{"formula": "PbMgNaCs", "sg": "Ama2, no. 40", "case": "+0.75% uniaxial strain along [001]", "xc": "r²SCAN", "volume per atom [Å³ per atom]": 41.9}